Simulation summary

Task: estimate the r2SCAN result for intermetallic V3Cr2 (No. 139).
Answer: zz component of the Cr electric-field-gradient tensor in its principal axis system 0.25 ×10²¹ V/m², EFG asymmetry parameter η at the Cr site 0.00, Cr quadrupolar coupling magnitude 0.890 MHz and max. NQR freq. (Cr) 0.445 MHz

Task: estimate the r2SCAN result for Ba2BiScTi2O9 (Cmmm).
Answer: average partial charge on barium by Bader partitioning 1.57 e, average partial charge on bismuth by Bader partitioning 1.92 e, average partial charge on scandium by Bader partitioning 2.08 e, average partial charge on titanium by Bader partitioning 2.33 e and average partial charge on oxygen by Bader partitioning -1.31 e

Task: estimate the r2SCAN result for fluorite-type mercury(II) fluoride.
Answer: number of 5d electrons per mercury atom in filled states 9.9, DOS-weighted average of E − E_VBM over occupied Hg 5d states -3.28 eV, number of 2p electrons per fluorine atom in filled states 5.7 and DOS-weighted average of E − E_VBM over occupied F 2p states -2.13 eV

Task: estimate the r²SCAN+U result for Pu(SO4)2 (No. 146).
Answer: number of 2p electrons per oxygen atom in filled states 4.8 and DOS-weighted average of E − E_VBM over occupied O 2p states -2.77 eV